Computed values

[Ca(C<sub>2</sub>O<sub>4</sub>)(OH)(H<sub>2</sub>O)<sub>6</sub>]- in aqueous media, distorted dodecahedral, singlet, ligand bound by 1 carboxyl O; ligand, in any protonation state: oxalate; ωB97M-V/SMD//B3LYP-D4 with no outer waters; IAO charge on Ca 1.76 e; oxalate group charge from IAO analysis -1.77 e; average net charge per water ligand from IAO population analysis -0.04 e; IAO partial charge of the OH ligand -0.72 e; intrinsic atomic orbital (IAO) charge of the most positive hydrogen 0.423 e